DFT results

substitutional N at the O site in low-density amorphous InGaZnO₄ (ρ = 5.53 g/cm³) (at an O site originally bonded to Ga at 1.83 Å, Zn at 1.98 Å, In at 2.16 Å, Zn at 2.49 Å) was studied in r2SCAN (remark: a learned potential made the glass; not checked against measurements, and a related check on crystals missed; one site in one model), where its ΔE for filling V_O with ½N₂ (q = 0 → -1, EF = E_CBM, negative if favorable) equals 0.02 eV and its ΔE for filling V_O with ½N₂ (q = +2 → -1, EF = E_CBM, negative if favorable) equals -0.58 eV.
Within HSE06, Cl occupying the oxygen site in amorphous 4:1:1 In-Ga-Zn oxide (at an O site originally bonded to Zn at 2.02 Å, In at 2.16 Å, In at 2.16 Å, In at 2.39 Å) (remark: a learned potential made the glass; not checked against measurements; one site in one model) is found to have a ΔE for filling V_O with ½Cl₂ (q = 0 → +1, EF = E_CBM, negative if favorable) of -2.41 eV and a ΔE for filling V_O with ½Cl₂ (q = +2 → +1, EF = E_CBM, negative if favorable) of -1.91 eV.
N occupying the oxygen site in amorphous 1:1:2 In-Ga-Zn oxide (at an O site originally bonded to Ga at 1.86 Å, Ga at 1.88 Å, Zn at 1.99 Å) was studied in HSE06 (remark: a learned potential made the glass; not checked against measurements, and a related check on crystals missed; one site in one model), where its ΔE for filling V_O with ½N₂ (q = 0 → -1, EF = E_CBM, negative if favorable) equals 0.00 eV and its ΔE for filling V_O with ½N₂ (q = +2 → -1, EF = E_CBM, negative if favorable) equals -0.68 eV.
N occupying the oxygen site in amorphous 3:2:1 In-Ga-Zn oxide (mean over 3 sites with 2 In + 2 Ga around the replaced O) was studied in HSE06 (remark: a learned potential made the glass; not checked against measurements, and a related check on crystals missed), where its ΔE for filling V_O with ½N₂ (q = 0 → -1, EF = E_CBM, negative if favorable) equals 0.04 eV.
the Cl-for-O substitution in amorphous In-Zn oxide with 2 In to every 1 Zn (at an O site originally bonded to In at 2.11 Å, In at 2.14 Å, In at 2.16 Å, Zn at 2.39 Å) was studied in HISS (remark: a learned potential made the glass; not checked against measurements; one site in one model), where its ΔE for filling V_O with ½Cl₂ (q = 0 → +1, EF = E_CBM, negative if favorable) equals -2.40 eV and its ΔE for filling V_O with ½Cl₂ (q = +2 → +1, EF = E_CBM, negative if favorable) equals -0.82 eV.
Within DD-PBE0, N on O's site in amorphous In-Ga oxide (In:Ga = 1:5) (at an O site originally bonded to Ga at 1.84 Å, Ga at 1.84 Å, Ga at 1.92 Å) (remark: a learned potential made the glass; not checked against measurements, and a related check on crystals missed; one site in one model) is found to have a ΔE for filling V_O with ½N₂ (q = 0 → -1, EF = E_CBM, negative if favorable) of -1.65 eV and a ΔE for filling V_O with ½N₂ (q = +2 → -1, EF = E_CBM, negative if favorable) of -4.40 eV.
Within HSE06, F occupying the oxygen site in amorphous 5:1:3 In-Ga-Zn oxide (at an O site originally bonded to Ga at 1.79 Å, Zn at 1.88 Å, In at 2.10 Å) (remark: a learned potential made the glass; not checked against measurements; one site in one model) is found to have a ΔE for filling V_O with ½F₂ (q = 0 → +1, EF = E_CBM, negative if favorable) of -4.53 eV and a ΔE for filling V_O with ½F₂ (q = +2 → +1, EF = E_CBM, negative if favorable) of -3.83 eV.
Within HSE06, the N-for-O substitution in amorphous Ga-Zn oxide with 1 Ga to every 5 Zn (at an O site originally bonded to Zn at 1.93 Å, Zn at 1.95 Å, Zn at 1.95 Å, Zn at 2.02 Å) (remark: a learned potential made the glass; not checked against measurements, and a related check on crystals missed; one site in one model) is found to have a ΔE for filling V_O with ½N₂ (q = 0 → -1, EF = E_CBM, negative if favorable) of -0.12 eV and a ΔE for filling V_O with ½N₂ (q = +2 → -1, EF = E_CBM, negative if favorable) of -2.23 eV.
Within HISS, N on O's site in amorphous Ga-Zn oxide (Ga:Zn = 5:1) (at an O site originally bonded to Ga at 1.81 Å, Ga at 1.84 Å, Zn at 2.08 Å) (remark: a learned potential made the glass; not checked against measurements, and a related check on crystals missed; one site in one model) is found to have a ΔE for filling V_O with ½N₂ (q = 0 → -1, EF = E_CBM, negative if favorable) of -1.00 eV and a ΔE for filling V_O with ½N₂ (q = +2 → -1, EF = E_CBM, negative if favorable) of -2.79 eV.
F occupying the oxygen site in amorphous 1:1:4 In-Ga-Zn oxide (at an O site originally bonded to Zn at 1.91 Å, Zn at 1.95 Å, Zn at 1.96 Å, In at 2.18 Å) was studied in HSE06 (relaxed in HSE06) (remark: a learned potential made the glass; not checked against measurements; one site in one model), where its ΔE for filling V_O with ½F₂ (q = 0 → +1, EF = E_CBM, negative if favorable) equals -4.42 eV and its ΔE for filling V_O with ½F₂ (q = +2 → +1, EF = E_CBM, negative if favorable) equals -4.77 eV.
Cl on O's site in amorphous In-Ga-Zn oxide (In:Ga:Zn = 10:1:1) (at an O site originally bonded to Ga at 1.86 Å, Ga at 1.87 Å, Zn at 1.97 Å) was studied in DD-PBE0 (remark: a learned potential made the glass; not checked against measurements; one site in one model; includes a lasting rearrangement of the glass), where its ΔE for filling V_O with ½Cl₂ (q = 0 → +1, EF = E_CBM, negative if favorable) equals -2.72 eV and its ΔE for filling V_O with ½Cl₂ (q = +2 → +1, EF = E_CBM, negative if favorable) equals -1.40 eV.
the F-for-O substitution in amorphous Ga-Zn oxide with 2 Ga to every 1 Zn (at an O site originally bonded to Ga at 1.87 Å, Ga at 1.90 Å, Ga at 1.94 Å) was studied in HSE06 (remark: a learned potential made the glass; not checked against measurements; one site in one model), where its ΔE for filling V_O with ½F₂ (q = 0 → +1, EF = E_CBM, negative if favorable) equals -3.42 eV and its ΔE for filling V_O with ½F₂ (q = +2 → +1, EF = E_CBM, negative if favorable) equals -4.74 eV.
F on O's site in amorphous In-Ga-Zn oxide (In:Ga:Zn = 2:1:1) (at an O site originally bonded to Zn at 1.98 Å, In at 2.07 Å, In at 2.15 Å, In at 2.28 Å) was studied in HSE06 (remark: a learned potential made the glass; not checked against measurements; one site in one model), where its ΔE for filling V_O with ½F₂ (q = 0 → +1, EF = E_CBM, negative if favorable) equals -3.99 eV and its ΔE for filling V_O with ½F₂ (q = +2 → +1, EF = E_CBM, negative if favorable) equals -4.32 eV.
Within HSE06 (relaxed in HSE06), the N-for-O substitution in amorphous In-Zn oxide with 1 In to every 3 Zn (at an O site originally bonded to Zn at 2.02 Å, In at 2.11 Å, In at 2.11 Å, In at 2.45 Å) (remark: a learned potential made the glass; not checked against measurements, and a related check on crystals missed; one site in one model) is found to have a ΔE for filling V_O with ½N₂ (q = 0 → -1, EF = E_CBM, negative if favorable) of 0.87 eV and a ΔE for filling V_O with ½N₂ (q = +2 → -1, EF = E_CBM, negative if favorable) of 1.74 eV.
the F-for-O substitution in amorphous Ga-Zn oxide with 1 Ga to every 2 Zn (at an O site originally bonded to Ga at 1.83 Å, Ga at 1.85 Å, Zn at 1.99 Å) was studied in HISS (remark: a learned potential made the glass; not checked against measurements; one site in one model), where its ΔE for filling V_O with ½F₂ (q = 0 → +1, EF = E_CBM, negative if favorable) equals -3.84 eV and its ΔE for filling V_O with ½F₂ (q = +2 → +1, EF = E_CBM, negative if favorable) equals -6.16 eV.
Within HSE06 (relaxed in HSE06), the N-for-O substitution in amorphous In-Zn oxide with 1 In to every 5 Zn (at an O site originally bonded to Zn at 2.02 Å, Zn at 2.04 Å, Zn at 2.05 Å, In at 2.30 Å) (remark: a learned potential made the glass; not checked against measurements, and a related check on crystals missed; one site in one model) is found to have a ΔE for filling V_O with ½N₂ (q = 0 → -1, EF = E_CBM, negative if favorable) of 0.06 eV and a ΔE for filling V_O with ½N₂ (q = +2 → -1, EF = E_CBM, negative if favorable) of 0.22 eV.
Within HSE06 (relaxed in HSE06), N on O's site in amorphous In-Ga-Zn oxide (In:Ga:Zn = 1:3:2) (at an O site originally bonded to Ga at 1.89 Å, Zn at 1.99 Å, Zn at 1.99 Å, Zn at 2.00 Å) (remark: a learned potential made the glass; not checked against measurements, and a related check on crystals missed; one site in one model) is found to have a ΔE for filling V_O with ½N₂ (q = 0 → -1, EF = E_CBM, negative if favorable) of -0.06 eV and a ΔE for filling V_O with ½N₂ (q = +2 → -1, EF = E_CBM, negative if favorable) of 0.29 eV.
N occupying the oxygen site in amorphous 2:1:3 In-Ga-Zn oxide (at an O site originally bonded to Ga at 1.87 Å, Zn at 1.97 Å, Zn at 2.02 Å, Zn at 2.20 Å) was studied in r2SCAN (remark: a learned potential made the glass; not checked against measurements, and a related check on crystals missed; one site in one model), where its ΔE for filling V_O with ½N₂ (q = 0 → -1, EF = E_CBM, negative if favorable) equals 0.40 eV and its ΔE for filling V_O with ½N₂ (q = +2 → -1, EF = E_CBM, negative if favorable) equals 1.53 eV.
the F-for-O substitution in amorphous In-Ga oxide with 1 In to every 2 Ga (at an O site originally bonded to Ga at 1.88 Å, Ga at 1.94 Å, Ga at 2.03 Å, Ga at 2.07 Å) was studied in HSE06 (relaxed in HSE06) (remark: a learned potential made the glass; not checked against measurements; one site in one model), where its ΔE for filling V_O with ½F₂ (q = 0 → +1, EF = E_CBM, negative if favorable) equals -3.94 eV and its ΔE for filling V_O with ½F₂ (q = +2 → +1, EF = E_CBM, negative if favorable) equals -4.30 eV.
the N-for-O substitution in amorphous In-Ga oxide with 3 In to every 1 Ga (at an O site originally bonded to Ga at 1.81 Å, Ga at 1.99 Å, In at 2.10 Å) was studied in HSE06 (remark: a learned potential made the glass; not checked against measurements, and a related check on crystals missed; one site in one model; includes a lasting rearrangement of the glass), where its ΔE for filling V_O with ½N₂ (q = 0 → -1, EF = E_CBM, negative if favorable) equals 0.68 eV and its ΔE for filling V_O with ½N₂ (q = +2 → -1, EF = E_CBM, negative if favorable) equals 1.10 eV.
N on O's site in amorphous In-Ga-Zn oxide (In:Ga:Zn = 1:2:1) (at an O site originally bonded to Ga at 1.84 Å, Ga at 1.87 Å, Zn at 2.33 Å) was studied in HISS (remark: a learned potential made the glass; not checked against measurements, and a related check on crystals missed; one site in one model), where its ΔE for filling V_O with ½N₂ (q = 0 → -1, EF = E_CBM, negative if favorable) equals 0.04 eV and its ΔE for filling V_O with ½N₂ (q = +2 → -1, EF = E_CBM, negative if favorable) equals -0.90 eV.
Within r2SCAN, N occupying the oxygen site in amorphous 5:1:6 In-Ga-Zn oxide (at an O site originally bonded to Zn at 1.97 Å, In at 2.05 Å, In at 2.12 Å, Zn at 2.33 Å) (remark: a learned potential made the glass; not checked against measurements, and a related check on crystals missed; one site in one model) is found to have a ΔE for filling V_O with ½N₂ (q = 0 → -1, EF = E_CBM, negative if favorable) of 1.12 eV and a ΔE for filling V_O with ½N₂ (q = +2 → -1, EF = E_CBM, negative if favorable) of 1.63 eV.
Within DD-PBE0, F occupying the oxygen site in amorphous 1:4:1 In-Ga-Zn oxide (at an O site originally bonded to Ga at 1.80 Å, Ga at 1.81 Å, Ga at 2.03 Å) (remark: a learned potential made the glass; not checked against measurements; one site in one model) is found to have a ΔE for filling V_O with ½F₂ (q = 0 → +1, EF = E_CBM, negative if favorable) of -3.16 eV and a ΔE for filling V_O with ½F₂ (q = +2 → +1, EF = E_CBM, negative if favorable) of -6.47 eV.
Within r2SCAN, Cl on O's site in amorphous In-Ga-Zn oxide (In:Ga:Zn = 1:3:6) (at an O site originally bonded to In at 2.12 Å, Zn at 2.15 Å, In at 2.29 Å, In at 2.41 Å) (remark: a learned potential made the glass; not checked against measurements; one site in one model; includes a lasting rearrangement of the glass) is found to have a ΔE for filling V_O with ½Cl₂ (q = 0 → +1, EF = E_CBM, negative if favorable) of -2.91 eV and a ΔE for filling V_O with ½Cl₂ (q = +2 → +1, EF = E_CBM, negative if favorable) of -2.49 eV.